Simulation summary

Within GGA-PBEsol, CaHgGe [P63/mmc] is found to have a density of states within about 0.2 eV of the Fermi level of 0.158 states/eV per atom, a shear modulus (Hill average) of 32.68 GPa, a Young's modulus (Hill average) of 83.95 GPa, an elastic constant C11 of 135.4 GPa, an elastic constant C12 of 62.05 GPa and an elastic constant C13 of 47.77 GPa. CaRu2BPb2 [P4/mmm] was studied in BLYP, where its density of states within about 0.2 eV of the Fermi level equals 0.365 states/eV per atom. GeNi$_{2}$Pt [I-4m2, No. 119] was studied in DFT-LDA, where its density of states within about 0.2 eV of the Fermi level equals 0.730 states/eV per atom and its mean Fermi velocity equals 3.522 10⁵ m/s. Within MGGAC, Cs2RbAgF6 [Fm-3m] (on the lattice of Cs2RbCuF6) (remark: doubtful: a missing or small moment may come from starting with too little spin, or none) is found to have a density of states within about 0.2 eV of the Fermi level of 0.949 states/eV per atom. MgMnSi [P4/nmm] was studied in PBEsol+SOC, where its density of states within about 0.2 eV of the Fermi level equals 0.554 states/eV per atom, its largest spin moment on one atom equals 1.997 μB and its largest orbital moment on one atom, in size equals 0.024 μB. Within SOGGA, Cr$_{2}$NiO$_{6}$Sc [R3, No. 146] ([11-20] axis strained uniaxially by -3.6%) is found to have a density of states within about 0.2 eV of the Fermi level of 0.486 states/eV per atom, a spin polarisation near the Fermi level of 99.95 % and a largest spin moment on one atom of 2.468 μB. Within r²SCAN, tetragonal yttrium dicarbide [I4/mmm, No. 139] (+2% uniaxial deformation along [110], cell otherwise fixed) is found to have a density of states within about 0.2 eV of the Fermi level of 0.245 states/eV per atom, a mean Fermi velocity of 9.524 10⁵ m/s, an energy relative to the unstrained cell of 3.527 meV/atom and a uniaxial stress, positive in tension of 3.950 GPa. Within DFT-LDA, CFeLaN [P4/nmm, No. 129] (pressure: 10 GPa) is found to have a density of states within about 0.2 eV of the Fermi level of 0.383 states/eV per atom. AgNi$_{3}$ [Pm-3m, No. 221] was studied in OFR2 (remark: doubtful), where its density of states within about 0.2 eV of the Fermi level equals 1.147 states/eV per atom and its mean Fermi velocity equals 2.852 10⁵ m/s. Within rSCAN, La$_{5}$PSb$_{4}$ [I4/mmm, No. 139] is found to have a density of states within about 0.2 eV of the Fermi level of 0.075 states/eV per atom. Within vdW-DF-cx, Cr$_{2}$Mo$_{4}$Ta$_{3}$ [P-3m1, No. 164] ([1-100] axis strained uniaxially by +2.25%) is found to have a density of states within about 0.2 eV of the Fermi level of 0.602 states/eV per atom. Within N12, FeNiSb$_{2}$Zr$_{4}$ [Pm, No. 6] (using the Zr$_{4}$FeNiAs$_{2}$ cell parameters) is found to have a density of states within about 0.2 eV of the Fermi level of 0.806 states/eV per atom. AgMo [Pm-3m, No. 221] was studied in mBEEF, where its density of states within about 0.2 eV of the Fermi level equals 1.254 states/eV per atom, its mean Fermi velocity equals 4.195 10⁵ m/s and its energy relative to the Pmma structure equals 502.8 meV/atom. Pd5Cu3 [P4/mmm] (+2.25% shear strain between [100] and [001]) was studied in HSE, where its density of states within about 0.2 eV of the Fermi level equals 0.415 states/eV per atom, its energy relative to the unstrained cell equals 1.884 meV/atom and its shear stress equals 1.947 GPa. InMg$_{4}$Pd$_{3}$ [P4/mmm, No. 123] (+2.4% uniaxial deformation along [001], cell otherwise fixed) was studied in GGA-PBEsol, where its density of states within about 0.2 eV of the Fermi level equals 0.331 states/eV per atom and its uniaxial stress, positive in tension equals 1.949 GPa. Ag$_{4}$Pt [R-3m, No. 166] was studied in DFT-LDA, where its density of states within about 0.2 eV of the Fermi level equals 0.296 states/eV per atom. Within r²SCAN+D3(BJ), SeTe$_{2}$ [P-3m1, No. 164] (remark: doubtful) is found to have a density of states within about 0.2 eV of the Fermi level of 0.240 states/eV per atom. Al$_{2}$Hf$_{6}$Pt [P-62m, No. 189] was studied in WC, where its density of states within about 0.2 eV of the Fermi level equals 0.878 states/eV per atom. Within GAM, Au$_{4}$CdHf [C2/m, No. 12] is found to have a density of states within about 0.2 eV of the Fermi level of 0.352 states/eV per atom. Hg$_{2}$SbZr [I-4m2, No. 119] (biaxial ε$_{∥}$ = -2.4%, (001) plane) was studied in DFT-LDA, where its density of states within about 0.2 eV of the Fermi level equals 0.426 states/eV per atom, its mean Fermi velocity equals 4.946 10⁵ m/s, its energy relative to the unstrained cell equals 14.16 meV/atom and its mean in-plane stress, positive in tension equals -4.926 GPa. Within AM05, L10 IrTi ([110] axis strained uniaxially by -1.6%) is found to have a density of states within about 0.2 eV of the Fermi level of 0.987 states/eV per atom and a mean Fermi velocity of 4.274 10⁵ m/s. Within r²SCAN+SOC, FeAl6Ge2 [P-62m] is found to have a density of states within about 0.2 eV of the Fermi level of 0.271 states/eV per atom. Within GGA-PBEsol, Ga$_{2}$Pd$_{5}$Sr [Immm, No. 71] (biaxial ε$_{∥}$ = -1.2%, (100) plane) is found to have a density of states within about 0.2 eV of the Fermi level of 0.294 states/eV per atom, an energy relative to the unstrained cell of 3.112 meV/atom and a mean in-plane stress, positive in tension of -2.381 GPa. Cr$_{2}$Rh$_{3}$ [I4/mmm, No. 139] (sheared by +6.75% between the [110] and [001] axes) was studied in GGA-PBEsol, where its density of states within about 0.2 eV of the Fermi level equals 0.986 states/eV per atom, its energy relative to the unstrained cell equals 32.28 meV/atom and its shear stress equals 11.81 GPa. Within optB86b-vdW, Fe$_{7}$Pt [I4/mmm, No. 139] is found to have a density of states within about 0.2 eV of the Fermi level of 0.634 states/eV per atom, a spin polarisation near the Fermi level of -29.38 % and a largest spin moment on one atom of 2.665 μB. Within DFT-LDA, BaCu$_{2}$Ni [R3m, No. 160] (biaxial ε$_{∥}$ = -2%, (0001) plane) is found to have a density of states within about 0.2 eV of the Fermi level of 0.567 states/eV per atom and a mean Fermi velocity of 4.718 10⁵ m/s. Within GGA-PBEsol, uranium borocarbide (UBC) [Cmcm, No. 63] (biaxial ε$_{∥}$ = +2.4%, (001) plane) is found to have a density of states within about 0.2 eV of the Fermi level of 1.217 states/eV per atom, an energy relative to the unstrained cell of 19.18 meV/atom and a mean in-plane stress, positive in tension of 10.65 GPa. Within WC, Al$_{2}$TaZn [I-4m2, No. 119] is found to have a density of states within about 0.2 eV of the Fermi level of 0.353 states/eV per atom, a mean Fermi velocity of 5.289 10⁵ m/s, a shear modulus (Hill average) of 91.87 GPa, a Young's modulus (Hill average) of 225.6 GPa, an energy relative to the I4/mmm structure of 2.04 meV/atom and a Poisson's ratio (Hill average) of 0.228. AuBi [P6$_{3}$/mmc, No. 194] was studied in WC, where its density of states within about 0.2 eV of the Fermi level equals 0.388 states/eV per atom. Y2Fe2In [Cmmm] (+1.6% biaxial strain in the (010) plane) was studied in GGA-PBEsol, where its density of states within about 0.2 eV of the Fermi level equals 0.929 states/eV per atom, its energy relative to the unstrained cell equals 4.595 meV/atom and its mean in-plane stress, positive in tension equals 2.300 GPa. Ag$_{5}$Sc$_{4}$Zr [P4/mmm, No. 123] was studied in HSE12s, where its density of states within about 0.2 eV of the Fermi level equals 0.721 states/eV per atom. Al$_{8}$Ir [I4/mmm, No. 139] was studied in HISS, where its density of states within about 0.2 eV of the Fermi level equals 0.357 states/eV per atom.